MgHg2Se3 (space group Imm2), Li on Mg's site by r²SCAN+rVV10 with HSE06 band edges → (0/-) charge transition level above the VBM 0.03 eV, (0/-) charge transition level below the CBM 0.94 eV
ordered Ba0.5Sr0.5TiO3 (space group P4/mmm, #123) by r2SCAN → average volume per atom 12.3 Å3/atom
BaSbO4B (space group Pnma, #62), Te substituting for Sb by HSE06 → (+/-) charge transition level above the VBM 2.86 eV, (+/-) charge transition level below the CBM 1.97 eV, (-/3-) charge transition level above the VBM 2.98 eV, (-/3-) charge transition level below the CBM 1.86 eV
NiDy2BaO5(100) surface (space group Immm, #71), NiDy2BaO5 termination above NiDy2BaO5, from the bulk band edges by r²SCAN+U (remark: 4f levels left out) → EA 1.29 eV
rock-salt barium monoselenide(110) surface (space group Fm-3m, #225), BaSe termination above BaSe, from the bulk band edges by HSE06 → EA 2.07 eV [experiment: BaSe (cubic, Fm-3m): electron affinity 0.95 eV (298 K)]
NaPO3NH3 (space group P63), interstitial Na, in equilibrium with the phases into which the crystal would decompose by r²SCAN with HSE06 band edges (remark: further charges may be stable) → energy of defect formation with the Fermi level at the gap centre 1.77 eV
HfZr2FeCu2Al3 (space group Amm2), (011) surface, ending in Zr over Cu and, on the other side, ending in Hf over Cu by r2SCAN → mean specific surface energy 2.01 J/m^2, directionally averaged mean tensile surface stress f 1.2 N/m
CaHfTi2O7 (space group P-1), F on O's site, site 2i at 0.04 0.88 0.42, in the growth that favours it most by r²SCAN with HSE06 band edges (remark: further charges may be stable) → energy of defect formation with the Fermi level at the gap centre -1.36 eV
IrRuBiBa3O9(110) surface (space group Cc, #9), BaBi1.5 (out of Ba2Bi2) termination above O, 2 O and 2 O, from the bulk band edges by HSE06 → ionisation energy 3.58 eV
perovskite bismuth indate(010) surface (space group Pna21, #33), O termination above O and O, from the bulk band edges by r2SCAN → ionisation energy 6.19 eV
Zn3PtBa2(111) surface (space group Fmmm, #69), 2 Zn termination above 2 Ba by r2SCAN → direction-averaged surface stress (tensile positive) 0.3 N/m
KAuS2O8(110) surface (space group C2/c, #15), K termination above 2 O, from the bulk band edges by r2SCAN → ionisation energy 6.89 eV
wurtzite AlN (space group P63mc), Be on Al's site next to C on N's site by HSE06 (remark: Be_Al–C_N(+6) can rearrange into a lower defect; Be_Al–C_N(+6) may not be converged) → metastable (6+/5+) charge transition level above the VBM 0.52 eV, metastable (6+/5+) charge transition level below the CBM 5.08 eV
Sr5Ge2N6 (space group C2/c), O on N's site, site 8f at 0.06 0.46 0.37, in equilibrium with the phases into which the crystal would decompose by r²SCAN with HSE06 band edges → energy of defect formation with the Fermi level at the gap centre 0.60 eV
monoclinic HfO2 (space group P21/c), La on Hf's site next to interstitial Cu by PBE0 → (2+/+) charge transition level above the VBM 1.30 eV, (+/0) charge transition level above the VBM 2.99 eV, (0/2-) charge transition level above the VBM 5.40 eV
ordered Sr0.5Ca0.5Te0.5Se0.5 (space group R3m, #160), missing Ca atom, under the most favorable growth conditions for the defect by r²SCAN+rVV10 with HSE06 band edges → ΔEf(q = +2) with the Fermi energy at the VBM 1.66 eV, ΔEf(q = -1) with the Fermi energy at the VBM 2.53 eV, ΔEf(q = -2) with the Fermi energy at the VBM 3.34 eV
SnAuHo (space group F-43m, #216), neutral missing Ho atom, Ho-rich limit by r2SCAN → E_form 3.69 eV
ZnGd3O(111) surface (space group Pm-3m, #221), Gd3Zn termination above O and, on the other side, O termination above Gd3Zn by r2SCAN → mean specific surface energy 0.97 J/m^2, directionally averaged mean tensile surface stress f 0.3 N/m
ZnSn2O5 (space group Cmcm), F on O's site, site 8f at 0 0.05 0.11 by HSE06 → (+/0) charge transition level above the VBM 2.72 eV, (+/0) charge transition level below the CBM 0.02 eV
red copper oxide(100) surface (space group P21/m, #11), half a layer of Cu termination above O by r2SCAN → direction-averaged surface stress (tensile positive) 0.6 N/m
gallium monophosphide, migration of the Sn interstitial, charge state 0 by r2SCAN → migration barrier in all three dimensions 1.08 eV
BiLaO4(021) surface (space group C2/c, #15), half a layer of O termination above O, half a layer of O and O, from the bulk band edges by r2SCAN → ionisation energy 6.41 eV
ZnBaGe(10-12) surface (space group P63/mmc, #194), ZnGe termination above 2 Ba by r2SCAN → displacement of surface zinc atoms away from the middle of the slab -0.30 angstrom, displacement of surface germanium atoms away from the middle of the slab -0.24 angstrom
Mn4NiO8(31-2) surface (space group C2/m, #12), O termination above O and Mn, from the bulk band edges by HSE06 → EA 4.47 eV
Co2O5P(001) surface (space group I41/amd, #141), half a layer of Co termination above 2 O by r2SCAN → surface energy γ 0.75 J/m^2
mullite-type Al4Bi2O9(100) surface, Bi termination above AlO2 by r2SCAN → position of filled surface states above the valence band edge 0.56 eV, direction-averaged surface stress (tensile positive) 0.0 N/m
cuprorivaite (calcium copper tetrasilicate), Ca–Cu antisite pair, charge: 0 by r2SCAN → swap energy ΔE_swap for two nearby atoms 2.18 eV
Y4Ni3Al (space group Pmm2), (001) surface, ending in Y over Ni, Ni, Y and Y and, on the other side, ending in Y over Ni by r2SCAN → mean specific surface energy 0.96 J/m^2, directionally averaged mean tensile surface stress f 1.6 N/m
RuPSe(001) surface (space group P21/c, #14), P termination above Se by r2SCAN → direction-averaged surface stress (tensile positive) -1.5 N/m
indium gallium zinc oxide (space group P2/m, #10), pair made of N substituting for O and Sn substituting for Ga, compositionally ordered alloy by HSE06 → E_bind (> 0 is attractive) for N(O)⁰ + Sn(Ga)⁺ → (N(O)–Sn(Ga))⁺ 0.00 eV, E_bind (> 0 is attractive) for N(O)⁻ + Sn(Ga)⁺ → (N(O)–Sn(Ga))⁰ 0.81 eV
double perovskite TaInSr2O6, neutral missing O atom, 4e (0.19, 0.02, 0.26), O-rich environment by r2SCAN → unrelaxed formation energy E_f 6.24 eV, total magnetic moment change ΔM 0.0 μB
CeLi2P2(10-12) surface (space group P-3m1, #164), P termination above Li, from the bulk band edges by r2SCAN → ionisation energy 4.61 eV